YMn2GaGe (I4mm) by DFT (r2SCAN) -> magnetic moment 0.00 Bohr magnetons per atom
GaP3N6 (P6/mmm) by r2SCAN+rVV10 -> magnetic moment 0.00 Bohr magnetons per atom
TiW3Si2 (Pmn21) by DFT (r2SCAN) -> magnetic moment 0.00 Bohr magnetons per atom
Co4Al3Ge (Im-3m) by DFT (r2SCAN) -> magnetic moment 0.00 Bohr magnetons per atom
BaFe2N2 (Ibam) by DFT (r2SCAN) -> magnetic moment 0.00 Bohr magnetons per atom
CrRu3 (P63/mmc) by DFT (r2SCAN) -> magnetic moment 0.20 Bohr magnetons per atom
MgWAg2 (P2/m) by DFT (r2SCAN) -> magnetic moment 0.00 Bohr magnetons per atom
Rb2K2ZrPo4 (P21/c) by DFT (r2SCAN) -> magnetic moment 0.00 Bohr magnetons per atom
ZnRh2O5 (Pmn21) by DFT (r2SCAN) (remark: the magnetic order is undecided) -> magnetic moment 0.04 Bohr magnetons per atom
Zr(HPO4)F2 (P2) by r2SCAN+rVV10 -> magnetic moment 0.00 Bohr magnetons per atom
Bi2PoTe2 (P21/m) by r2SCAN+rVV10 -> magnetic moment 0.00 Bohr magnetons per atom
Li11Cr3Ti4O18 (C2/m) by r2SCAN+U (remark: the magnetic order is undecided) -> magnetic moment 0.08 Bohr magnetons per atom